Computed values

Q: What does HSE06@PBE give for the (110) surface of AgInTe2 (I-42d) (4.6 Å film)?
A: The calculated Eg is 2.21 eV.
Measurements on bulk AgInTe2 (chalcopyrite, I-42d) find a band gap of 0.96 eV.

Q: What does DFT-PBEsol give for the (0001) surface of Sc2O3 (P-3m1) (16.6 Å film)?
A: The mean nearest-neighbour distance is 2.098 Å, the slab thickness between the outermost nuclei is 15.14 Å and the minimum atomic pair distance r_min is 2.020 Å.